Calculated properties

LAK ΔSCF on r2SCAN geometries predicts that the O atom (of those within 4 Å) whose 1s level changes most at interstitial H (charge -1) in amorphous In-Ga-Zn-O (In:Ga:Zn = 1:4:1) (remark: not checked against measurements; a learned potential made the glass; some sites include a lasting rearrangement of the glass; most sites probably have a lower form) has a 1-standard-deviation spread of the O 1s XPS chemical shift over 32 sites of 0.40 eV.
PBEsol predicts that wurtzite AlN with 25% Sr and 25% Ge on the cation sublattice (stress-free, one quasi-random Al24Sr12Ge12N48 cell) (remark: the same calculation in r2SCAN+rVV10 missed its lab check) has a thickness coupling coefficient kt² of 2.5 %.
RPBE on r2SCAN geometries predicts that a Ge dopant on a Si site in orthorhombic rhodium monosilicide in Pnma, no. 62 (rich limits set by the pure elements or spontaneous vacancies, ignoring other compounds) (remark: not checked against measurements) has a defect formation energy of dissolved Ge, Rh-rich chemical potentials, bulk Ge reference of -0.95 eV and a defect formation energy of dissolved Ge, Si-rich chemical potentials, bulk Ge reference of 0.63 eV.
DD-PBE0 on HSE06 geometries predicts that a complex of the O vacancy and an Al dopant on a Si site in zircon-type ZrSiO4 (charge 0, spin 1/2, about Cs symmetry, nucleus: Zr with 8 O at 2.12 to 2.28 Å, 3.63 Å from the atom with the most spin) has a quadrupole interaction constant eQV_zz/h for zirconium-91 of -25.5 MHz and a N↑ − N↓ in the atom's Voronoi cell of 0.007 electrons.
DD-PBE0 + transition-state theory with r2SCAN prefactors predicts that hydrogen interstitial (H_i) in amorphous In-Ga oxide with In:Ga = 1:5 (remark: a learned potential made the glass; the activation energy is too high, to judge by measurements) has a standard deviation over samples of the activation energy of the defect's diffusivity at charge +1, 100 to 400 °C of 0.12 eV.
HISS predicts that interstitial O near the interface of SiO2 on the polar faces of GaN (0.1 Å into the GaN from interface 1, the Ga face, (0001), of GaN against SiO2, bonded to 2 Si at charge 0, bonded to 2 Ga at charge -2) (remark: one site in one model; the same calculation in HSE06 missed its lab check) has an E_t − E_v (-1/-2), GaN of 2.67 eV.
DD-RSH-CAM predicts that a Be dopant on a Ce site in cubic ceric oxide has a nearest-neighbour Be–O distance, charge state -2 of 1.55 Å and a Be dopant offset from the lattice site at q = -2 of 1.30 Å.
r²SCAN gives antipolar orthorhombic (Pbca) Hf0.5Zr0.5O2 with Al on 6.25% of the cation sites and F on 3.12% of the anion sites (stress-free, one quasi-random Hf15Zr15Al2O62F2 cell) (remark: not checked against measurements) a ΔE vs. Pca2_1 of 6.1 meV per formula unit.
PBE0-D3(BJ)/SMD//B3LYP-D4 predicts that the aqueous reaction H2O + SnF3(OSi(OH)3) → Si(OH)4 + SnF3(OH) (undissociated molecules at 1 mol/L in pure water, no explicit solvent) (remark: checked against only a few measurements) has a reaction free energy at 25 °C of -14.0 kJ mol⁻¹.
r2SCAN-D4//ωB97X-D3(BJ) gives the gas-phase dissociative ionization e⁻ + SiCl2(NMe2) → SiCl2 + NMe2⁺ (rearranged) + 2 e⁻ (remark: not checked against measurements) a thermochemical reaction threshold ΔE(0 K) of 8.32 eV.
HSE06 gives H_i near the interfaces of ZrO2 with a SiO2 interlayer on Si(001) (0.7 Å into the amorphous SiO2 from interface 2, the first interface of SiO2 with ZrO2, bonded to 1 O at charge +1, bonded to 1 Zr at charge -1) (remark: one site in one model; one charge is only metastable; the H stays a proton, with its electrons on the stack's own atoms; this method missed its lab check; includes rebonding) a ΔQ (+1/0) of 9.9 amu^½ Å.
r²SCAN gives an H atom (neighbours Zn at 1.76 Å (which has 3 O), Zn at 1.78 Å (3 O), Zn at 1.97 Å (3 O); nearest O at 2.75 and 2.84 Å) at an O vacancy holding one H (charge +1; as H on metal; the missing O was bonded to 4 Zn; nearest metals Zn at 1.9 Å, Zn at 2.0 Å, Zn at 2.0 Å, Zn at 2.6 Å and In at 3.0 Å) in amorphous InZnO_x (In/Zn = 1/5) (remark: such values missed their lab check, which had only other elements; a learned potential made the glass) a C_Q (e²qQ/h) of ²H of 0.036 MHz and an asymmetry parameter η of the electric field gradient tensor of 0.54.
optB88-vdW//rev-vdW-DF2 gives Hf(CH3)Cp2 adsorbed on Hf/N-terminated HfN(100) (remark: the same calculation in rev-vdW-DF2 missed its lab check) a formation energy (reference species: Hf(s), CH4(g), H2(g)) of 8.86 eV.
HSE06 + one-dimensional multiphonon theory gives P on Si's site next to P on Si's site in beta-Si3N4 in P63/m (net spin 1 μB at charge +1 and 0 μB at charge 0, in a metastable form at charge +1) (remark: it has rearranged away from the named sites; one charge is never the lowest (negative U); such values missed their lab check badly, and real capture can be far faster) a hole-capture cross section of the 0 charge state at room temperature, direct multiphonon process of 1.9e-16 cm², a hole-capture cross section of the 0 charge state at 150 K, direct multiphonon process of 2.3e-16 cm², a hole-capture cross section of the 0 charge state at 450 K, direct multiphonon process of 1.8e-16 cm², a hole trapping coefficient at room temperature via direct multiphonon emission, trap charge state 0 prior to capture of 2.2e-09 cm³/s and an activation energy of the hole capture cross section near 300 K for charge state 0 of 0.00 eV.
r2SCAN+rVV10 predicts that indium-doped tetragonal HfO2 (space group P42/nmc) with In on 6.25% of its cation sites and compensating vacancies on 1.56% of its O sites (clamped to the polar phase's (001) plane at -2% biaxial strain, in its own lowest orientation, one quasi-random Hf30In2O63 cell) (remark: this method missed its lab check; the tetragonal cell is distorted, and is tetragonal only on average) has a relative energy with respect to the ferroelectric Pca2_1 film of 45.0 meV per formula unit.
r2SCAN+rVV10 gives an O atom (bonded to N and Ga of the surface; accepting an H bond from N) of reacted atomic O (turned into H2NO (with NH2 from the slab, on Ga)) on GaN(10-10) with 1 ML of NH2 on Ga and 1 ML of H on N (1 ML = one per top-layer atom of that element) (coverage 1.01 per nm²) (remark: other products may be lower) an oxygen–nitrogen bond distance to the surface of 1.45 Å, an oxygen–gallium bond distance to the surface of 1.85 Å, a hydrogen-bond distance to the H of the donor N–H group of 2.18 Å and a Δz above the uppermost heavy atom of the adsorbate-free surface of 0.0 Å.
r2SCAN with HSE06 band edges predicts that a Cr interstitial in wurtzite beryllium monoxide in P6_3mc, no. 186 (remark: a lower state may be missing; a further charge may be stable) has a lower end of the stable charge-state range of -4 e.
harmonic transition-state theory on optB88-vdW//rev-vdW-DF2 gives the reaction MoBr4* → MoBr3* + Br* on Si-terminated hexagonal MoSi2(10-11) (remark: the same calculation in rev-vdW-DF2 missed its lab check on barriers; the surface itself rearranges; it probably has a faster way to split) a log10 of the rate constant of the forward reaction in s⁻¹ at 200 °C of 11.5, a log10 of the rate constant of the forward reaction in s⁻¹ at 300 °C of 11.7, a log10 of the rate constant of the forward reaction in s⁻¹ at 400 °C of 11.8, a lg(k_rev/s⁻¹) at 300 °C, site-normalised, unit coverages of 6.2 and a log10 of the reactive uptake coefficient per gas-surface collision at T = 300 °C of 0.0.
HSE06-D3(BJ)//r2SCAN+rVV10 gives the reaction O-AlMeCl* + OH → O-AlCl(OH)* + Me (ligand's substitution by a radical; following O-H* + AlMe2Cl → O-AlMeCl* + CH4; the grafted Al is bonded to one O and one OH of the surface) on SiO2(101) surface (α-cristobalite) bearing 4.9 OH/nm² as single silanols (1.63 nm² cell) (remark: not checked against measurements; a barrierless path may exist; the saddle may be that of another motion) an apparent barrier referenced to separated reactants of -1.22 eV and a reverse activation barrier measured from the adsorbed final state of 0.73 eV.
PBEsol gives the band of the symmetric C-H stretch of CH3 bonded to Ge (one mode per cell) at the reacting site before the step CH3* + H* → CH4(g) (at two bonded surface atoms (Ge-CH3 and Ge-H)) on otherwise H-covered Si(110) (1.3 nm² cell) a harmonic vibrational frequency of 2965 cm-1.
r2SCAN+rVV10 on rev-vdW-DF2 geometries gives an ordered monolayer of the thiol C11H24S (R-SH → RS* + H*, R = undecyl, H* on a surface anion) on uncovered (110) surface of TiO2 with the rutile structure (3.49 molecules per nm², 2 per cell) (remark: not checked against measurements; sensitive to the slab's thickness; protons moved, so the layer isn't quite the equation's product) an average reaction energy per adsorbate (uncoated surface and gas as reference, negative = favourable) of -1.80 eV.
PBEsol (partly with r2SCAN force constants) + T-matrix and Boltzmann transport predicts that a S dopant on a C site in 3C-carborundum in F-43m, no. 216 (charge +1, 1 unpaired electron, no free-carrier scattering, 1e20 defects/cm³, 300 K, relaxation-time approximation) (remark: the same calculation in r2SCAN missed its lab check on dopants that give free carriers; the defect's scattering is probably a little low; leaves out scattering by the defect's spin or reorientation; may not be converged in the phonon mesh) has a phonon frequency f_50 at 50% of the accumulated κ_ph of 3.6 THz and a phonon MFP at 50% thermal conductivity accumulation of 1000 nm.
DD-r2SCAN predicts that a C dopant on an O site in cassiterite (tin(IV) oxide) (net spin 0 μB at charge +4 and 1 μB at charge +3, in a metastable form at charge +3) (remark: it has rearranged away from the named sites; one charge is never the lowest (negative U); the same atoms are lower as another defect; an unsure charge correction; from an extrapolated curve; such values missed their lab check) has a Franck–Condon energy E_FC in final charge state +3, from the ground-state geometry of initial charge state +4 of 0.85 eV and a S (q = +3, from the q = +4 geometry) of 27.
DD-RSH-CAM predicts that an Au interstitial in zeta-diniobium pentoxide (remark: a lower state may be missing; spin-orbit coupling matters here, and is left out; less sure for a partly filled d or f shell; an unsure finite-size correction; this method missed its lab check) has a (5+/3+) level relative to the valence band maximum of 1.73 eV and a (5+/3+) level's depth below the conduction band minimum of 3.09 eV.
r²SCAN predicts that MgZnO2 (Pmc21) with 12.5% of the Zn sites occupied by Nb (2.6×10²¹ cm⁻³) (ordered alloy, periodic array of neutral dopants, at the undoped r2SCAN lattice, a competing form, site symmetry m) (remark: not checked against measurements) has an energy relative to the preferred form with site symmetry m of 0.24 eV, an avg. NN bond length at the Nb atom of 2.063 Å, a shortest bond length around Nb of 2.020 Å, a largest distance from Nb to a nearest neighbor of 2.175 Å, an off-centre displacement of niobium of 0.34 Å and a magnetic moment per impurity atom of 2.06 μB.
PBEsol on r2SCAN geometries predicts that Ir migration by the vacancy mechanism in ScAl in Pm-3m (on Sc's site, paired with a vacancy of Sc) (remark: not checked against measurements; a lower resting form in this method isn't counted; may not be converged with the cell's size) has a solute–vacancy binding energy (positive = attractive) of 0.12 eV.
r²SCAN predicts that VAl3 in I4/mmm (D022 structure, in shear on (010) along [100], other stresses relaxed) has a strain energy at 21% shear strain of 261.1 meV per atom, a strain energy at 24.5% shear strain of 340.8 meV per atom, a strain energy at 28% shear strain of 421.7 meV per atom and a strain energy at 31.5% shear strain of 502.6 meV per atom.
r²SCAN gives an O atom (bonded to 3 In and 1 Zn at 2.02 to 2.43 Å) in amorphous InZnO_x (In/Zn = 2/1) (defect-free, quenched sample 4) (remark: such values missed their lab check; a learned potential made the glass) a NQCC C_Q for ¹⁷O of 1.86 MHz and an asymmetry parameter η of the electric field gradient tensor of 0.85.
r²SCAN predicts that an additional F atom in a-Ti42C17N41 (in one cell, at the highest saddle of the easiest endless path, with nearby atoms Ti 1.99, Ti 2.03, Ti 2.50 Å away, without zero-point energy) (remark: not checked against measurements; a site's energy may be too low, if the glass itself settled; a cell of the glass isn't fully settled; the settled glass's own saddles weren't calculated, which makes the barrier unsure; a most stable site has a host atom moved to another place, and a lower one may have been missed; for H in metallic glasses such barriers are mostly above the measured ones; a learned potential made the glass) has an activation energy for diffusion of 2.94 eV.
DD-r2SCAN gives a complex of a La dopant on a Hf site and a B dopant on a Si site in hafnon (hafnium(IV) silicate) (in its lowest form at each charge) (remark: the pair may not be bound; not checked against measurements) a (−/2−) level relative to the valence band maximum of 2.59 eV, a pressure coefficient of ε(-1/-2) − E_V of 6 meV/GPa and a linear pressure coefficient of E_CBM − ε(-1/-2) of 18 meV/GPa.
HISS predicts that N_O-F complex near the a-HfO2/a-In2O3 interface (0.6 Å into the amorphous In2O3 from interface 1) (remark: one site in one model; includes a wider rearrangement of the stack; not checked against measurements) has an energy gain on capture of a free F atom (positive if bound) without change of the charge state +2 of 3.55 eV.
r²SCAN predicts that a B dopant on a Mg site in cubic magnesium monoxide in Fm-3m, no. 225 (charge +1, C3v symmetry, local vibrational mode: the 2nd highest of 3, mostly of atoms other than the defect's B) has a proportion of the vibrational mode's kinetic energy carried by an O neighbour 1.41 Å away from the B of the defect (greatest share of 3 such neighbours) of 0.31, a mode kinetic energy fraction on O at 1.41 Å from the defect B atom (2nd highest value among 3 such neighbors) of 0.31, a fractional contribution to the mode's kinetic energy from the 3rd largest contributor of 3 oxygen atoms 1.41 Å from the defect's boron of 0.31 and a fraction of the mode's kinetic energy localized on the defect's B atom of 0.04.